First-principles data

Compound, Space group, System, Method, Remark, Result
Sc4Co3Ga, P4/mmm, "zinc-on-gallium substitution (Zn_Ga), 1-in-4 replacement", PET-OMat-S (machine-learned potential), -, substitution energy E_sub 0.4 eV
Ti2SnN, P63/mmc, "(11-20) surface, 7.8 Å film", r2SCAN+SOC, -, E_vac − E_F 3.7 eV
MgPt5P, P4/mmm, "arsenic-on-phosphorus substitution (As_P), 1-in-4 replacement", LAK, -, density of states within about 0.4 eV of the Fermi energy 0.386 states/eV per atom
RaFAt, P4/nmm, "(101) slab, 8.3 Å thin film", HISS, -, E_vac − E_VBM 4.9 eV
ScAgSnS4, Imma, "Cl substituting for S (next to 1 Ag, 1 Sc and 2 Sn), 1 in 16", DFT-r2SCAN, -, lattice constant a 7.587 Å; lattice parameter b 7.768 Å; unit-cell parameter c 10.71 Å; average distance from the dopant site to its 4 nearest neighbors 2.845 Å; lattice volume change on a per-atom basis 1.257 %
Nd2O2S, P-3m1, "(11-20) surface, 3.9 Å film", DFT-r2SCAN, -, E_vac − E_VBM 4.4 eV
Hf2Nb2Zn, I4/mmm, "(110) slab, 9.4 Å thin film", HSEsol, doubtful: it includes the strain energy of another functional's geometry, γ_surf 2.2 J m-2
SrPtPd2As, C2/m, "yttrium-on-strontium substitution (Y_Sr), 1-in-6 replacement", HSEsol, -, density of states within about 0.4 eV of the Fermi energy 0.335 states/eV per atom